First-principles data

## Sc2Hf3N4 in P-3m1, (10-11)-oriented surface, 10.8 Å thick
DFT (r2SCAN) results
surface energy: 2.34 J/m2

## CoSeS in P2_13, (001)-oriented surface, 11.1 Å thick
DFT (r2SCAN) results
mean distance to the nearest neighbour: 2.272 Å
distance between the film's outermost nuclei: 9.984 Å
shortest distance between two atoms: 2.203 Å

## Mg3In2Ga, (010) surface slab, thickness ≈ 14 Å, indexed as {110} in the underlying tetragonal cell
DFT (PBEsol) results
lattice constant a: 4.490 Å
lattice constant b: 8.352 Å
mean distance to the nearest neighbour: 2.993 Å
height between the outermost atoms: 11.65 Å

## Co2HfSi2 in I4/mmm, Ti substituting for Hf, 1 in 5
DFT (r2SCAN) results
substitution energy: 0.73 eV

## La6In2N in Fm-3m
r2SCAN+SOC results
density of states within about 0.4 eV of the Fermi level: 0.927 states/eV per atom

## ordered Sn0.25Ge1.75Te in Cm
HSE12s+SOC results
computed band gap: 0.00 eV

## Ba3Au2Ge4, (001) surface slab, thickness t ≈ 9 Å (ordered-cell indices), La substitution at the outermost Ba sites
DFT (r2SCAN) results
density of states within about 0.2 eV of the Fermi level: 0.731 states/eV per atom

## SrCuO4 in P-1, (001)-oriented surface, 18.4 Å thick
DFT (PBEsol) results
surface energy: 0.60 J/m2

## AlGeO3 in P-31m, (11-20)-oriented surface, 7.3 Å thick
hybrid DFT (HSE06) results
ionization energy: 8.31 eV

## ZrSnTe2S2, two-dimensional crystal
hybrid DFT (HSE06) results
computed band gap: 0.00 eV

## Ca2RuIrO6 in C2/m
DFT (r2SCAN) results
remark: doubtful: the run may have ended in a false, metastable or unconverged electronic or spin state
energy of formation: -1.99 eV/atom

## Mg2InN in R-3m, (11-20)-oriented surface, 9.6 Å thick
optB88-vdW results
density of states within about 0.2 eV of the Fermi level: 0.281 states/eV per atom

## Mn2FeGe in P4/mmm
DFT (PBEsol) results
lattice constant a: 3.626 Å
lattice constant c: 3.538 Å

## CaV2Ga4 in I4/mmm, (101) surface, 8.1 Å film
r2SCAN+SOC results
remark: doubtful: it includes the strain energy of another functional's geometry
surface energy: 1.46 J/m2

## Rh4Pt in I4/m, (101)-oriented surface, 9.7 Å thick
DFT (r2SCAN) results
work function: 4.70 eV

## RuIr2Co in P4/mmm, (110)-oriented surface, 7.5 Å thick
DFT (r2SCAN) results
remark: doubtful
work function: 5.10 eV

## UOSe in P4/nmm, (100)-oriented surface, 7.6 Å thick
PBEsol+SOC results
surface energy: 1.02 J/m2

## Na2NiH4 in I4/mmm, neutral point defect V_Na, 35-atom host supercell, chemical potentials taken from the elemental phases
r2SCAN+rVV10 results
defect formation energy: 1.05 eV

## NbIrZn in P-62m, Mg substituting for Zn, 1 in 9
r2SCAN+SOC results
density of states within about 0.4 eV of the Fermi level: 0.678 states/eV per atom

## FeCo3Ni3 in P6_3/m
hybrid DFT (HSE06) results
net moment: 1.49 μB/atom

## Ga3AlN3As in Cm, Si substituting for Ga (next to 4 N), 5.56% Si
DFT (r2SCAN) results
density of states within about 0.4 eV of the Fermi level: 0.050 states/eV per atom

## Cu3AsS3Se in Cm, point defect Cd_Cu (site 1 of 2), 1 of 12 replaced
DFT (r2SCAN) results
lattice constant a: 7.663 Å
lattice constant b: 7.641 Å
lattice constant c: 6.544 Å
mean distance from the doped site to its 4 nearest neighbours: 2.558 Å
change in volume per atom: 3.205 %

## Ir4Ni in R-3m, (10-11)-oriented surface, 7.0 Å thick
hybrid DFT (HSE06) results
density of states within about 0.2 eV of the Fermi level: 0.898 states/eV per atom

## HfSe2 in C2/m
r2SCAN+D3(BJ) results
volume: 25.3 Å³/atom

## Mg5PdAl in P4/mmm
hybrid DFT (HSE06) results
density of states within about 0.4 eV of the Fermi level: 0.301 states/eV per atom

## Li2H6PtO6 in P-3, sheet, 2 layers
rev-vdW-DF2 results
ionization energy: 4.63 eV

## Ti4Nb4Rh in I4/mmm, (100)-oriented surface, 9.6 Å thick
hybrid DFT (HSE06) results
computed band gap: 0.00 eV

## RuPdGa2 in Fm-3m
HSEsol results
density of states within about 0.4 eV of the Fermi level: 0.313 states/eV per atom

## Sc5Si3 in I4/mcm, (101)-oriented surface, 4.8 Å thick
hybrid DFT (HSE06) results
computed band gap: 0.00 eV
experiment: bulk Sc5Si3 (P63/mcm): band gap = 0 eV (metallic, no gap)

## ordered Mg0.125Cd0.875Te in Fmm2, neutral point defect V_Te (site 3 of 4), cell size N_atoms = 32
hybrid DFT (HSE06) results
mean outward shift of the defect site's first shell of neighbours: -0.153 Å
largest shift of a host atom: 0.898 Å

## LaTaSi3, (11-20) surface slab, thickness t ≈ 9 Å (ordered-cell indices), Sn substitution at the outermost Si sites
rev-vdW-DF2 results
density of states within about 0.2 eV of the Fermi level: 0.566 states/eV per atom

## RhCu5 in P4/mmm, (110)-oriented surface, 7.3 Å thick
vdW-DF-cx results
remark: doubtful: it includes the strain energy of another functional's geometry
surface energy: 2.30 J/m2